Computed values

According to r2SCAN meta-GGA, Ti at the Ir(111)/TiN(111) coincidence interface with N-terminated TiN (one solute atom per 1.02 nm², matched at 16:13 surface cells, rotated by 13.9°, TiN strained by 0.8% and 0.8%) (remark: not checked against measurements; an idealized interface, with no sites tried inside the TiN) has a ΔE_seg (free surface) for a solute moving from a bulk Ir substitutional site onto the TiN fracture surface, negative if bound of -0.72 eV.